Computed values

non-crystalline InGaZnO4, Ga atom (bonded to 4 O; 3.89 Å from the defect) at interstitial H (charge -1; as H on metal; nearest metals Zn at 1.7 Å, In at 2.1 Å, Zn at 2.9 Å, Ga at 3.0 Å and In at 3.2 Å) / HSE06 on r²SCAN geometries (remark: such values missed their lab check; a learned potential made the glass; usually not the lowest form at this charge; includes a lasting rearrangement of the glass) / quadrupole coupling C_Q of ⁷¹Ga: 9.6 MHz